[DFT-r2SCAN] InCuRu (No. 129): lowest Γ-point phonon frequency excluding acoustic modes (imaginary reported as negative) = 69.11 cm^-1